First-principles data

* AgHg2AlSe4 in I-42m, In substituting for Hg, 1 in 8: HSE06 (remark: doubtful: it includes the strain energy of another functional's geometry) ΔE_sub 0.08 eV
* intermetallic La2Pt4Ga3Al in P-4m2, Ca atom occupying a La lattice site, 1 in every 8 substituted: r2SCAN ΔE_sub 0.62 eV
* intermetallic Sc2VPt9 in P4/mmm: r2SCAN mean density of states in a window of roughly ±0.4 eV centred on E_F 0.595 states/eV per atom, spin polarization near the Fermi level 22.09 %
* intermetallic MnCo2Zn in Fm-3m: PBEsol volume per atom 11.0 Å³ per atom